Computed values

We ran DFT (r2SCAN) on hafnium disilicide (Fddd) and found that its ΔH_f is -0.5 eV per atom.

We ran DFT (r2SCAN) on Y6PdGe2 (P-62m) and found that its ΔH_f is -0.7 eV per atom.

We ran DFT (r2SCAN) on Zr2Ti4C3As3 (C2/c) and found that its ΔH_f is -1.0 eV per atom.

When the Sc-Pd-Sn compound Sc₂Pd₉Sn (P4/mmm) is calculated with DFT (r2SCAN), the ΔH_f is -0.7 eV per atom.

When Ca2Co5C4 (Fmmm) is calculated with DFT (r2SCAN), the ΔH_f is 0.0 eV per atom.

When the Y-Ir-Al compound YIrAl₅ (P4/mmm) is calculated with DFT (r2SCAN), the ΔH_f is -0.7 eV per atom.

We ran DFT (r2SCAN) on the Mn-Cu-Au compound MnCu₂Au₆ (C2/m) and found that its ΔH_f is -0.1 eV per atom.

We ran DFT (r2SCAN) on the Ba-Rh-Sn compound BaRh₂Sn (P6₃/mmc) and found that its ΔH_f is -0.5 eV per atom.